DFT results

HZO (space group Pc) | r²SCAN | calculated band gap Eg: 4.53 eV
BiCdO2I (101) surface (space group P4mm) | r2SCAN+D4 | surface energy: 0.51 J/m^2
Sn2SbAs (space group R-3m) | r2SCAN+rVV10 | net magnetic moment μ: 0.00 μ_B/atom
CaZr35 (space group P6/mmm) | r²SCAN | mass per unit volume: 6.40 g/cm^3 | cohesive energy: 5.56 eV per atom | DOS at the Fermi level: 0.723 per eV per atom
Zr6Ta2C7 (space group Fm-3m) | r²SCAN | mass per unit volume: 8.32 g/cm^3 | energy relative to competing phases: 64 meV/atom | cohesive energy: 7.77 eV per atom | DOS at the Fermi level: 0.35 per eV per atom
GdAgHg6Cd4Te4Se8 (space group P1) | r2SCAN+rVV10 (remark: the magnetic order is undecided) | net magnetic moment μ: 0.29 μ_B/atom
Y2NiIr (space group Fm-3m) | r²SCAN | bulk modulus: 115 GPa
TiNb3Re2B4 (201) surface (space group Cmcm) | r²SCAN | surface energy: 3.59 J/m^2
RhPd3Bi8 (space group R-3) | r2SCAN+rVV10 | shear modulus: 21 GPa | E-modulus: 58 GPa
GeSi5C6 (space group P-4m2) | r2SCAN+rVV10 | ΔEf: -0.21 eV per atom
Co2Ga2SnGe (space group R3m) | GGA-PBEsol | bulk modulus: 126 GPa
HfZrN2IBr (space group P21/m), C incorporated on the N sublattice | the study of a defect (r2SCAN+rVV10, against HSE06's band edges) | ΔEf of the defect at midgap under optimal growth conditions for its formation: 1.76 eV